Calculated properties

We ran r2SCAN+rVV10 on the (211) face of tetragonal AgInSiS₄ (I4̄) (remark: may be polar) and found that its E_surf is 0.56 J m-2.
We ran r²SCAN on the (20-1) surface of Zr2NiGa3 (Cm) (no spin) and found that its E_surf is 1.57 J m-2.